DFT results

crystal  case  theory  remark  result
porous organosilicate glass (SiCOH) with two methyl groups to three Si (modelled as Si27C18O45H54)  one H2O molecule, at one cell's bottleneck, centred 2.4 Å from the nearest atom of the undisturbed glass, closest contact H to H 2.32 Å  transition-state theory on r2SCAN+rVV10  this method missed its lab check on average over such films; the glass is a bond-switching model; may hold only below about 10^5 Pa; one of the path's saddles is unconfirmed, so the barrier may be too low; a lower path may be missing; uncertain by an order of magnitude or more; a real film may be far more permeable  log10 of the permeability in mol/(m s Pa) (that cell's, dilute gas, 25 °C) -10.9
amorphous SiO2 of low density  one Ne atom, at one cell's bottleneck, centred 2.93 Å from the nearest atom of the undisturbed glass, closest contact Ne to O 2.95 Å  transition-state theory on r2SCAN+rVV10  not checked against measurements; the glass is a bond-switching model; may be far too high, as there is hardly a barrier; a lower path may be missing; the top is approximate, as no saddle converged; uncertain by an order of magnitude or more; a real film may be far more permeable  log10 of the permeability in mol/(m s Pa) (that cell's, dilute gas, 25 °C) -11.6; log10 of the permeability in mol/(m s Pa) (that cell's, dilute gas, 200 °C) -11.9; log10 of the permeability in mol/(m s Pa) (that cell's, dilute gas, 400 °C) -12.1; log10 of the permeability in mol/(m s Pa) (that cell's, dilute gas, 900 °C) -12.2